crystal & space group & method & maximum magnetic moment on an individual atom [μB] & magnetization [T] & ferromagnetic stabilization energy relative to the lowest competing magnetic order [meV per magnetic atom] \\
\hline
Sr$_{2}$BiFeO$_{6}$ (strontium bismuth iron oxide) & C2/m, no. 12 & r2SCAN+U & 3.95 & 0.00 & -87 \\
Ba1 Co1 Te3 & Pbcm, orthorhombic & DFT (r2SCAN) & 2.17 & 0.00 & -64 \\
SrLa$_{2}$Al$_{2}$CrO$_{9}$ & I4/mmm, no. 139 & hybrid DFT (HSE06) & 1.63 & 0.00 & -35 \\
NbTeF$_{2}$ & Cmcm, no. 63 & r2SCAN+rVV10 & 0.50 & 0.00 & -14 \\